Computed values

Crystal; Space group; System; Functional; Result
SnZrPb2O6; Pmm2; biaxial ε_∥ = -1%, (001) plane; HSE06; computed VBM–CBM gap 3.9 eV
Ga3Sc6Cd2Mg; C2/m; -; HSE06; computed VBM–CBM gap 0.0 eV
InCr6Si; Pm-3; +2% biaxial strain parallel to (001), zero out-of-plane strain; PBEsol; "DOS near E_F (about ±0.2 eV) 0.650 states/eV per atom; E_strain 14.51 meV/atom; average in-plane normal stress (+ tensile, − compressive) 9.075 GPa"
VCsBr6; F-43m; -; B3PW91; computed direct band gap 1.736 eV
ordered Hf0.5Zr0.5Ag4; C2/m; uniaxial strain ∥ [100]: +3.6%; HSE06; computed VBM–CBM gap 0.0 eV
ordered Sr2.5Ca0.5Li2; P4/mmm; -; r2SCAN; DOS near E_F (about ±0.2 eV) 0.960 states/eV per atom
MgBa2S2Br2; I4/mmm; +3.6% biaxial strain parallel to (001), zero out-of-plane strain; r2SCAN; computed VBM–CBM gap 3.1 eV
Sn2Ag2Ca; I4/mmm; -; r2SCAN; DOS near E_F (about ±0.2 eV) 0.334 states/eV per atom